DFT results

compound  system  theory  remark  result
freestanding (111)-oriented cubic Fm-3m HfO2 thin film with a thickness of 5 cation layers  with 2 × (O replaced by 2 F) on each face per 44 Å² cell  r2SCAN+rVV10  not checked against measurements; the film left that phase as it relaxed, and what it became depends on the search  effective coordination number in cation layer 1 (counted from the surface, mean of both faces) 5.7; effective coordination number in cation layer 2 (counted from the surface, mean of both faces) 6.0; effective coordination number in cation layer 3 (counted from the surface, mean of both faces) 6.2
a free-standing (111) film of 2 cation layers cut from non-polar orthorhombic (Pbcn) Hf0.5Zr0.5O2  indexed on a 4.9 × 5.7 × 5.2 Å cell, Hf and Zr in alternate planes, bare  r2SCAN+rVV10  not checked against measurements; it may have no barrier to the lower form; only metastable  effective coordination number in cation layer 1 (counted from the face with the higher vacuum level) 4.8; effective coordination number in cation layer 2 (counted from the face with the higher vacuum level) 5.1